Calculated properties

1. Zn2VO4 (Fd-3m): HSE06 hybrid DFT largest spin moment on one atom 1.108 μB
2. NiAl2S4 (nickel aluminum sulfide) (C2/m, No. 12), same cell size and shape as NiGa2S4: PBEsol+U+SOC largest spin moment on one atom 1.532 μB, largest orbital moment on one atom, in size 0.156 μB